PET-OMat-S (machine-learned potential) run on orthorhombic MoNiSi2 [Pmn21, #31] finished: shear modulus (Hill average) = 76.42 GPa, Young's modulus (Hill average) = 202.2 GPa, Poisson's ratio (Hill average) = 0.323, longitudinal speed of sound in a polycrystal = 6.531 km/s, transverse speed of sound in a polycrystal = 3.341 km/s, elastic Debye temperature = 476.6 K
CHGNet 0.3.0 (machine-learned potential) run on orthorhombic RuWO5 [Amm2, #38] finished: shear modulus (Hill average) = 50.60 GPa, Young's modulus (Hill average) = 138.1 GPa, Poisson's ratio (Hill average) = 0.364, longitudinal speed of sound in a polycrystal = 6.089 km/s, transverse speed of sound in a polycrystal = 2.812 km/s, elastic Debye temperature = 395.8 K
PET-OMat-S (machine-learned potential) run on tetragonal MnCoNi6 [P4/mmm, #123] finished: shear modulus (Hill average) = 90.98 GPa, Young's modulus (Hill average) = 233.8 GPa, elastic constant C11 = 253.1 GPa, elastic constant C12 = 144.5 GPa, elastic constant C13 = 145.3 GPa, elastic constant C33 = 251.8 GPa
PET-OMAD-S (machine-learned potential) run on monoclinic In4PAsSb2 [Cm, #8] finished: shear modulus (Hill average) = 21.73 GPa, Young's modulus (Hill average) = 56.71 GPa, Poisson's ratio (Hill average) = 0.305, Vickers hardness (empirical estimate) = 3.281 GPa, longitudinal speed of sound in a polycrystal = 3.746 km/s, transverse speed of sound in a polycrystal = 1.985 km/s
MACE-MPA-0 (machine-learned potential) run on trigonal In6P2NAs3 [P31m, #157] finished: shear modulus (Hill average) = 23.23 GPa, Young's modulus (Hill average) = 61.93 GPa, elastic constant C11 = 95.43 GPa, elastic constant C12 = 52.18 GPa, elastic constant C13 = 37.10 GPa, elastic constant C33 = 112.0 GPa
PBEsol run on orthorhombic BaSrZr2O6 [Pmm2, #25] finished: shear modulus (Hill average) = 82.35 GPa, Young's modulus (Hill average) = 209.8 GPa, Poisson's ratio (Hill average) = 0.274, longitudinal speed of sound in a polycrystal = 6.750 km/s, transverse speed of sound in a polycrystal = 3.766 km/s
PBEsol run on GaBi [F-43m], on the lattice of GaSb finished: shear modulus (Hill average) = 21.98 GPa, Young's modulus (Hill average) = 59.45 GPa, elastic constant C11 = 85.94 GPa, elastic constant C12 = 57.74 GPa, elastic constant C44 = 29.60 GPa, Poisson's ratio (Hill average) = 0.352
rigid-ion Morse (force field) run on cubic SrCaSn2O6 [Fm-3m, #225] finished: shear modulus (Hill average) = 93.62 GPa, Young's modulus (Hill average) = 234.3 GPa, elastic constant C11 = 300.9 GPa, elastic constant C12 = 85.20 GPa, elastic constant C44 = 85.18 GPa, Poisson's ratio (Hill average) = 0.251